Computed values

PBEsol run on orthorhombic RhCoNiAl3 in #71, neutral rhodium-on-cobalt antisite defect (site 2 of 2), 24 atoms/cell finished: average outward displacement of the defect's nearest neighbors = 0.054 Å, greatest distance moved by any host atom = 0.058 Å